Crystal, Symmetry, Case, experiment, Functional, Remark, Result
GeBiSe3, R-3, fixed SiBiSe3 cell, -, HSE06+D3, doubtful: two programs disagree under rev-vdW-DF2, computed lowest direct band-gap energy E_dir 1.126 eV
rock salt rubidium fluoride, Fm-3m, -, "electronic permittivity 1.96 (square of refractive index), refractive index 1.398 (cubic, at 589 nm, 298 K)", PBEsol+D3(BJ), -, "average high-frequency dielectric constant 2.183; n_avg (long-wavelength limit, mean over directions) 1.478; refractive index difference n_e − n_o 0.000"